DFT results

compound; symmetry; system; theory; result
CdZrF6; R-3m; -; DFT (PBE); calculated direct gap E_g,dir 4.492 eV
rhombohedral KLiNb₂O₆; R3m; R3m atomic arrangement with 20% mixed pairs; DFT (PBE); volume per atom 15.1 Å³ per atom